DFT results

Formula; Symmetry; Case; Method; Remark; Result
ZrO2 (zirconium(IV) oxide); P42/nmc, No. 137; substitutional Ga impurity at the Zr site (GaZr); r²SCAN with HSE06 band edges; "the host's gap may be too narrow; the carriers probably lie mostly on the host's atoms; this method missed its lab check"; "(1+/1-) level relative to the valence band maximum 1.31 eV; (1+/1-) level's depth below the conduction band minimum 4.39 eV"
3C-carborundum; F-43m, No. 216; substitutional Ti impurity at the C site (TiC); r²SCAN with HSE06 band edges; "less sure for a partly filled d or f shell; a charge may not be stable; an unsure finite-size correction; this method missed its lab check"; "(3+/2+) level relative to the valence band maximum 0.22 eV; (3+/2+) level's depth below the conduction band minimum 2.01 eV"
yttrium aluminum garnet (Y3Al5O12); -; substitutional B impurity at the O site (BO); DD-RSH-CAM; "the carriers may be the host's own; a charge may not be stable; the host's gap may be too wide"; "(2-/3-) level relative to the valence band maximum 7.55 eV; (2-/3-) level's depth below the conduction band minimum 0.53 eV"
Al3YN4; Cm, No. 8; substitutional Zn impurity at the Y site (ZnY), alloy with an ordered atomic arrangement; DD-RSH-CAM; this method missed its lab check; "(1+/0) level relative to the valence band maximum 1.20 eV; donor ionization energy (1+/0) 3.06 eV; acceptor ionization energy (0/1-) 1.59 eV; (0/1-) level's depth below the conduction band minimum 2.68 eV"
wurtzite GaN; P63mc; Ca on Ga's site next to a vacancy of N, net spin 1 μB at charge +1 and 0 μB at charge 0; HSE06 hybrid DFT; -; "(1+/0) level relative to the valence band maximum 0.93 eV; donor ionization energy (1+/0) 2.28 eV"
chromium interstitial embedded in the layer of an unsupported 2H-MoS2 monolayer; -; -; dielectric-dependent range-separated hybrid r²SCAN; "the same atoms are lower as another defect; such values missed their lab check"; "(1+/0) level relative to the valence band maximum 0.74 eV; donor ionization energy (1+/0) 2.01 eV; (+1/0) transition level referenced to vacuum -5.92 eV; acceptor ionization energy (0/1-) 2.19 eV; (0/1-) level's depth below the conduction band minimum 0.57 eV; (0/-1) transition level referenced to vacuum -4.47 eV"
alpha-aluminum(III) oxide; -; substitutional P impurity at the Al site (PAl); HSE06 hybrid DFT; "a charge may not be stable; the host's gap may be too narrow"; "acceptor ionization energy (0/1-) 6.11 eV; (0/1-) level's depth below the conduction band minimum 2.00 eV; (1-/2-) level relative to the valence band maximum 6.14 eV; (1-/2-) level's depth below the conduction band minimum 1.97 eV"
GeAsSe; Pnna, No. 52; Si interstitial defect (Si_i); HSE06 hybrid DFT; "a lower state may be missing; this method missed its lab check"; "(2+/1+) level relative to the valence band maximum 0.71 eV; (2+/1+) level's depth below the conduction band minimum 1.60 eV"
B-Nb2O5; C2/c; Sc on Nb's site; DD-RSH-CAM; less sure for a partly filled d or f shell; "acceptor ionization energy (0/1-) 1.56 eV; (0/1-) level's depth below the conduction band minimum 3.40 eV; (1-/2-) level relative to the valence band maximum 2.05 eV; (1-/2-) level's depth below the conduction band minimum 2.92 eV"
added Co atom in a-Si3N4; -; average of the lowest-energy sites of the cells; r²SCAN+rVV10 on r²SCAN geometries; "not checked against measurements; a learned potential made the glass; the guest binds to a flaw of the glass in some cells; charge or spin leaves the guest in some cells; an electronic state is unsure; inside a band"; (3+/2+) level relative to the valence band maximum -0.70 eV
ZnInGaO4 (IGZO); R3m, No. 160; substitutional Ag impurity at the Zn site (AgZn); G0W0 from r²SCAN + r²SCAN relaxation energies; "less sure for a partly filled d or f shell; the host's gap may be too narrow; not converged with the cell's size; not checked against measurements"; "(1+/0) level relative to the valence band maximum 1.40 eV; acceptor ionization energy (0/1-) 2.56 eV"
Nb_Zr in free-standing monolayer 1T-ZrS2; -; -; HSE06 hybrid DFT; such values missed their lab check; "(1-/2-) level relative to the valence band maximum 2.33 eV; (1-/2-) level's depth below the conduction band minimum -0.28 eV; (-1/-2) transition level referenced to vacuum -4.78 eV"